Q: What does PBEsol ΔSCF on r²SCAN geometries give for a complex of chlorine on the selenium site and oxygen on the selenium site (Cl_Se–O_Se) in 2H-WSe₂ (2H polytype, at the measured lattice, charge +1, atom: Cl with 3 W at 2.49 Å and 1 O at 2.72 Å, part of the defect) (remark: such values missed their lab check, which had only other elements)?
A: The Cl 2p core-level shift with respect to Cl_Se in the +1 charge state is -0.16 eV.

Q: What does PBEsol ΔSCF on r²SCAN geometries give for a complex of chlorine on the sulfur site and nitrogen on the sulfur site (Cl_S–N_S) in tungstenite (WS₂) (space group P6₃/mmc) (2H polytype, at the measured lattice, charge 0, atom: Cl with 3 W at 2.52 Å, 1 N at 2.77 Å and 6 S at 3.16 to 3.17 Å, part of the defect) (remark: such values missed their lab check, which had only other elements)?
A: The Cl 2p core-level shift with respect to Cl_S in the +1 charge state is -0.99 eV.